When the bond-cleaving attack of HF, accompanied by H3PO4, on the Si–N bond of the Si3N4 cluster model Si(NH2)3-N(SiH3)2 in water (3 more waters included explicitly, 1 mol dm⁻³ etchant with its components already associated, proceeds associatively) is calculated with LC-ωPBE-D3(BJ)/SMD//B3LYP-D4 (remark: this method missed its lab check), the Gibbs energy of the eighth transition state relative to the separated reactants (Si-F forms, 25 °C) is -53.1 kJ/mol, the Gibbs energy of the eighth intermediate relative to the separated reactants (adduct, 25 °C) is -142.0 kJ/mol, the Gibbs energy of the ninth transition state relative to the separated reactants (H transfer, 25 °C) is -91.8 kJ/mol, the Gibbs energy of the ninth intermediate relative to the separated reactants (adduct, 25 °C) is -95.3 kJ/mol and the Gibbs energy of the tenth transition state relative to the separated reactants (Si-N breaks, 25 °C) is -71.7 kJ/mol.